According to r²SCAN on r²SCAN+rVV10 geometries, a surface Zr atom (bonded to 6 O, and to Xe of the adsorbate; 1.2 Å below the adsorbate-free surface's top heavy atom) beside reacted XeF2 (split into Xe (on Zr) and 2 × F (on Zr)) on bare, unpassivated (-111) surface of the monoclinic polymorph of ZrO2 (adsorbed at a surface density of 0.75 × 10¹⁴ per cm²) (remark: other products may be lower) has a ground-state QTAIM charge of Zr of 2.60 e and a Bader charge of Zr with the core hole (hole charge included) of 2.63 e.